formula & functional & remark & result \\
\hline
Fm-3m Al(100) on P63/mmc SrCuAs(10-10) & r²SCAN+rVV10 with HSE06 band edges & this method failed a lab check: a barrier's change between two metals on one substrate & n-type SBH 0.623 eV; p-type SBH -0.0984 eV \\
hexagonal C(0001)/cubic CaF$_2$(111) & r²SCAN+rVV10 & this method failed a lab check: work of separation & ideal work of separation 0.265 J/m² \\
Cmcm Nb2B3(010) on Fddd Sc2Se3(001) & r²SCAN+rVV10 & this method failed a lab check: work of separation & ideal work of separation 1.66 J/m² \\
tetragonal Ba$_4$As$_2$O(001)/cubic AlSb(110) & r²SCAN+rVV10 & - & ideal work of separation 0.673 J/m²; smallest cross-interface atomic separation 2.32 angstrom; dipole potential step across the interface -2.00 eV \\